CaLa2HfO6 [P21/c] by HSE06 => ΔH_f -3.51 eV atom⁻¹
Pd3Te2 [Cmcm] by OFR2 (remark: doubtful: it includes the strain energy of another functional's geometry) => ΔH_f -0.33 eV atom⁻¹
Ti3PdAl2 [Cmmm] by r2SCAN => ΔH_f -0.50 eV atom⁻¹
rhombohedral RhCoPt2 [R-3m, No. 166] by HSE06 (remark: doubtful: it includes the strain energy of another functional's geometry) => ΔH_f -0.20 eV atom⁻¹
trigonal VMo2O8 [P-3m1, No. 164] by rev-vdW-DF2 => ΔH_f -2.18 eV atom⁻¹
BaMgPt2Al [I-4m2] by PBEsol => ΔH_f -0.79 eV atom⁻¹
hexagonal Ti4C3S [P63/mmc, No. 194] by LDA (remark: doubtful: it includes the strain energy of another functional's geometry) => ΔH_f -1.16 eV atom⁻¹
trigonal Ti3VAl2C2 [P-3m1, No. 164] by LDA (remark: doubtful: it includes the strain energy of another functional's geometry) => ΔH_f -0.73 eV atom⁻¹